[vdW-DF-C09] Hf5ZrC2P2 (Amm2), (100) in-plane biaxial strain of +3%, no out-of-plane cell relaxation: theoretical band gap = 0.0 eV
[hybrid DFT (HSE06)] Ba2IrO4 (barium iridium oxide) (P2/m): volume = 19 Å³ per atom